Calculated properties

Cu (Fm-3m, cubic), randomly distributed Al_Cu substitutional defects, 12.0 per 100 lattice sites, atoms at rest, averaged over directions by LDA + Kubo-Greenwood on PBEsol geometries (remark: not checked against measurements) → residual resistivity ρ_0 8.7 μΩ-cm, ratio of residual resistivity ρ_0 to defect content 0.72 μΩ cm per % of sites
mono-Cl-terminated Si(100)-(2×1) (one Cl bonded to each dimer atom), etch step (*Ge)(*Si)SiCl2 + HCl(g) → (*Si)SiCl3 + *GeH (HCl breaking the Si-Ge back bond; once the site has reacted with 1 Cl2; Ge in place of one of the site's Si neighbours), 1.18 nm² cell by HSE06-D3(BJ)//r2SCAN+rVV10 (remark: r2SCAN+rVV10 missed its lab check on barriers; includes the strain of a crowded layer) → E_a from the adsorbed state 1.48 eV, transition state energy with respect to the separated reactants 1.34 eV, backward reaction barrier 2.20 eV, effective barrier, defined as the largest rise from any state to a later state 1.48 eV
SiBrN(CH3)2 adsorbed on Si-terminated Mo3Si(110) by rev-vdW-DF2 (remark: this method missed its lab check) → formation energy relative to CH4(g), NH3(g), SiH4(g), HBr(g) and H2(g) -0.90 eV
AlN(10-10), with one F on each top Al and one H on each top N, after replacing 2.2 N per nm² by 3 F each, reaction N(surface) + 3/2 F2(g) → 3 F(surface) + 1/2 N2(g), 0.93 nm² cell by rev-vdW-DF2//r2SCAN+rVV10 (remark: not checked against measurements; a rebuilt layer, which a real surface needn't reach) → integral reaction energy at this coverage, averaged from zero coverage -9.52 eV
amorphous WO3 with an OH density of 4.1 nm⁻², as a model of native W oxide, reaction H2 → H* + H*, 1.46 nm² cell, gas at 10 Pa by transition-state theory on HSE06-D3(BJ)//r2SCAN+rVV10 (remark: r2SCAN+rVV10 missed its lab check on barriers; one patch of a glass that a learned potential made; the product can fall back, so it assumes a further step that takes 1 s; with estimated vibrations) → log10 of net reaction events per site per second at 150 °C, disregarding competing reactions -21.8, log10 of net reaction events per site per second at 250 °C, disregarding competing reactions -19.6, log10 of net reaction events per site per second at 350 °C, disregarding competing reactions -18.1, log10 of net reaction events per site per second at 450 °C, disregarding competing reactions -17.0
elementary step cyclo[C(CHCH2)CHCHCHCHCH]* → cyclo[C(CHCH)CHCHCHCHCH]* + H* on the Ru(0001) surface by RPBE//rev-vdW-DF2 → activation energy (E_a) relative to the adsorbed reactant state 0.56 eV, E_a,app (from the gas-phase reactant) -0.75 eV
W(CO)6 on the hydroxylated (-111) facet of monoclinic-phase ZrO2 bearing 4.5 bridging OH nm⁻², coverage 0.75 per nm², intact by r2SCAN+rVV10 → net Bader charge of the adsorbate -0.03 e, vacuum energy level shift on adsorption -0.22 eV
isolated neutral H–H atom pair, lowest electronic state found, spin-unrestricted by scalar-relativistic r2SCAN → number of excess majority-spin electrons at a distance of 0.25 Å 0.00, number of excess majority-spin electrons at a distance of 0.3 Å 0.00, number of excess majority-spin electrons at a distance of 0.35 Å 0.00, number of excess majority-spin electrons at a distance of 0.4 Å 0.00, number of excess majority-spin electrons at a distance of 0.45 Å 0.00, number of excess majority-spin electrons at a distance of 0.5 Å 0.00
hexagonal La2O3 (P-3m1, trigonal), Mg–vacancy complex (Mg_La–V_La), in the lowest form on its migration path by r2SCAN (remark: the pair may not be bound; a rival form or path lies close; an unsure charge correction; not checked against measurements) → trace of the relaxation volume tensor for q = -4, E_F at the VBM 2.5 Å^3, V_rel (q = -4, E_F = CBM) 1.4 Å^3
Cl segregant at the coincidence interface between Mo(110) and β-Si3N4(0001), most stable site, one solute atom per 1.05 nm², matched at 15:2 surface cells, rotated by 19.5°, Si3N4 strained by 3.6% and 1.5% by r2SCAN (remark: an idealized interface, with no sites tried inside the Si3N4) → d_min(Cl-Mo) at the Cl solute 2.44 Å, d_min(Cl-N) at the Cl solute 3.02 Å, q_Bader of the Cl solute -0.68 e, Voronoi atomic volume of segregated Cl 17.9 Å^3
ZrO2 in the tetragonal P42/nmc structure with Al replacing 6.25% of the cations, charge-balanced by vacancies on 1.56% of the O sites, clamped to the polar phase's (111) plane at +2% biaxial strain, in its own lowest orientation, one quasi-random Zr30Al2O63 cell by r2SCAN (remark: the same calculation in r2SCAN+rVV10 missed its lab check; the tetragonal cell is distorted, and is tetragonal only on average) → direction-averaged clamped-strain static permittivity 42.8, static ε_zz at fixed strain, z along the film normal and the fourfold axis at about 55° to z 32.5, lowest principal static dielectric constant at constant strain 19.0, middle principal static relative permittivity at fixed strain 40.1, largest principal static dielectric constant at fixed strain 69.2
a-Al2O3 with a surface OH coverage of 7.2 per nm², tetraisopropoxohafnium adsorbed, 2.22 nm² cell, gas at 10 Pa by transition-state theory on ωB97M-V//r2SCAN+rVV10 (remark: not checked against measurements; includes a surface proton's move; one patch of a glass that a learned potential made; the slab has a lower form) → log10(equilibrium coverage) of the molecularly adsorbed species at 250 °C, as a fraction of sites and with reactions neglected 0.0
4H-SiC, O–O complex (O_C–O_C), in its lowest form at each charge by DD-r2SCAN (remark: not checked against measurements) → relaxation volume of the defect with charge 0 3.1 Å^3, strain derivative of the formation energy in charge state 0 under tensile biaxial strain in the (001) plane -75 meV/%, strain derivative of the defect formation energy for uniaxial stress along [100] (tensile strain positive), charge state 0, minimum over defect orientations -156 meV/%, highest slope of formation energy vs. tensile strain among defect orientations, uniaxial stress along [100], charge 0 73 meV/%
layered hexagonal (held flat) ZnO with Mg on 50% of the cation sites, clamped to the wurtzite phase's (0001) plane at -3% biaxial strain, one quasi-random Zn24Mg24O48 cell by PBEsol (remark: not checked against measurements) → energy referenced to the wurtzite film 342.1 meV per formula unit
TiN(111), with a full layer of O in the places of the next N, after adsorbing 12.9 Cl per nm², 0.93 nm² cell by r2SCAN+rVV10 (remark: a rebuilt layer, which a real surface needn't reach; from a provisional projection) → mean Cl-Ti ICOHP for added chlorine bonded to 1 Ti -4.95 eV, ICOBI_avg (Cl–Ti) for added Cl with 1 Cl–Ti bonds 1.09
hfac loss from BOC(CF3)(CHC(CF3)(O))* to give B* and hfac* on Ir(111), hfac: hexafluoroacetylacetonate by RPBE//rev-vdW-DF2 (remark: not checked against measurements) → energy of reaction with all species adsorbed separately 0.96 eV
(-311) twin boundary in the monoclinic phase of HfO2 by HSE06 (remark: not checked against measurements) → excess energy of the grain boundary per unit area 1.204 J/m^2
C2H4 on α-cristobalite SiO2 (101) with 4.9 CH3 groups bonded to Si per square nanometre, coverage 0.61 per nm², intact by rev-vdW-DF2//r2SCAN+rVV10 (remark: not checked against measurements) → binding energy to the surface (negative if bound) -0.17 eV
pyrrole adsorbed on bare C54-TiSi2(001), coverage 0.64 per nm², intact by rev-vdW-DF2 (remark: the thin slab distorts; the surface is metastable, as it has a lower form) → shortest N-Ti bond length between adsorbate and surface 2.25 Å
am-InGaZnO4, O atom (bonded to 1 In, 1 Ga and 1 Zn; 3.33 Å from the defect) at an O vacancy holding one H (charge +1; as H on metal; the missing O was bonded to 1 In, 2 Ga and 1 Zn; nearest metals Ga at 1.9 Å, Zn at 2.1 Å, In at 2.3 Å, Ga at 2.5 Å and Ga at 2.9 Å) by r2SCAN (remark: not checked against measurements; a learned potential made the glass; without the cell's charged background, about 0.2 eV higher per unit of positive charge; with the core hole its sign may differ) → initial-state chemical shift of the O 1s binding energy from its mean in the defect-free film 0.04 eV, initial-state O 1s core-level binding energy shift relative to the same atom in the defect-free structure 0.16 eV
isolated neutral Be–V diatomic system, lowest electronic state found, relative to the separate atoms by scalar-relativistic PBE0 (remark: not checked against measurements) → pair interaction energy at an interatomic distance of 0.3 Å 886.7 eV, pair interaction energy at an interatomic distance of 0.35 Å 607.9 eV, pair interaction energy at an interatomic distance of 0.4 Å 432.7 eV, pair interaction energy at an interatomic distance of 0.45 Å 318.8 eV, pair interaction energy at an interatomic distance of 0.5 Å 241.4 eV, pair interaction energy at an interatomic distance of 0.6 Å 144.3 eV
Rh(hfac)(CO)2/H2O2 thermal ALD process for Rh on Rh(111), doses: 10 Pa for 2 s then 100 Pa for 10 s, with 5 s purges, hfac: hexafluoroacetylacetonate by a mean-field microkinetic model on RPBE//rev-vdW-DF2 (worse than guessing on published processes) (remark: this model missed its lab check; depends on steps whose barriers are unknown; the model has no sink for the precursor's carbon, so any that stays limits growth; no sign that the precursor is stable) → top of the ALD temperature window over a 50 to 400 °C sweep 400 °C
insertion SiHCl3(g) + SiF2(g) → SiHF2SiCl3(g) by PW6B95-D3(BJ)//ωB97X-D3(BJ) (remark: the same calculation in ωB97M-V missed its lab check on activation energies) → enthalpy of the singlet transition state relative to the separated reactants at 298 K 107.7 kJ/mol
Mo(110), with half a layer of O in threefold hollows (2×1), O atom (bonded to C, and to Mo of the surface) of intact adsorbed RuCpEt(CO)2, coverage 0.89 per nm² by r2SCAN on r2SCAN+rVV10 geometries → initial-state Bader charge of O (no core hole) -1.17 e, Bader charge on O in the core-hole state, including the charge of the hole -0.77 e, number of electrons gained by the adsorbate on core-hole formation from Bader analysis, which overestimates the charge transfer 0.80
polar orthorhombic (Pca21) Hf0.5Zr0.5O2 with Lu on 12.5% of the cation sites and compensating vacancies on 3.12% of the O sites, stress-free, one quasi-random Hf14Zr14Lu4O62 cell, single domain, axis 1 the long one and 3 along the polarization as counted from fluorite by PBEsol (remark: not checked against measurements) → piezoelectric charge constant d31 3.1 pm/V, piezoelectric charge constant d32 -3.5 pm/V, piezoelectric charge constant d15 4.3 pm/V, piezoelectric charge constant d24 11.6 pm/V
aqueous [PdCl(H2O)3]⁺, square planar, singlet by B3LYP-D4/C-PCM with no outer waters → interatomic distance between bonded palladium and chlorine atoms 2.281 Å, length of the shortest Pd–OH₂ bond 2.046 Å, max. palladium–water bond length r(Pd–O_w) 2.102 Å
amorphous multicomponent oxide with In, Ga and Zn cations in a mole ratio of 1:1:4, O atom (bonded to 2 In and 1 Zn at 1.94 to 2.13 Å), defect-free, quenched sample 4 by HSE06 on r2SCAN geometries (remark: such values missed their lab check; a learned potential made the glass) → oxygen-17 quadrupolar coupling C_Q 4.79 MHz
β-Ga2O3 (C2/m, monoclinic), Co substitutional on Ga (Co_Ga), charge -1, spin 3/2, on the Ga site with 6 O at a mean 2.00 Å, about Cs symmetry, nucleus: O with 2 Ga at 1.81 Å and 1 Co at 2.00 Å, 2.0 Å from the atom with the most spin by r2SCAN on HSE06 geometries → eQV_zz/h at the ¹⁷O nucleus 5.68 MHz, Voronoi spin population of the atom 0.056 electrons
rutile TiO2 (P4_2/mnm, tetragonal), Ar in an interstitial position (Ar_i) by HSE06 (remark: the carriers may be the host's own; a lower state may be missing; the guest may have taken a host atom's site; the host's gap is unsure; this method missed its lab check) → charge-state transition level (2+/0) referenced to the VBM 1.83 eV, charge-state transition level (2+/0) under the CBM 1.58 eV
Ge–N bond breaking by OH⁻(aq) in the Ge(OH)3-NH2 cluster model of an oxidized Ge nitride surface, 3 further explicit waters, etchant at 1 mol/L, associative path by ωB97M-V/SMD//B3LYP-D4 (remark: this method missed its lab check) → free energy of activation ΔG_act (25 °C, max. rise from reactants or any prior minimum) 28.5 kJ/mol, common logarithm of the transition-state theory (TST) rate per bond per second in 1 molar etchant at 25 °C 7.8, log_10 of the per-bond second-order Eyring rate constant (M⁻¹ s⁻¹) at 25 °C in the dilute limit 7.9
the reaction CH3* → CH2* + H* on Co(0001) by rev-vdW-DF2 → breaking C-H bond distance at the TS 1.71 Å, magnitude of the TS imaginary frequency with the slab atoms held fixed 788 cm-1, net adsorbate charge at the transition state from Bader analysis -0.46 e, ZPVE correction to the forward barrier height -0.15 eV
V2AlC (P6_3/mmc, hexagonal), Co substitutional on Al (Co_Al) by PBEsol on r2SCAN geometries (remark: not checked against measurements) → dissolution energy of Co with elemental bulk Co and Al as reference states 1.15 eV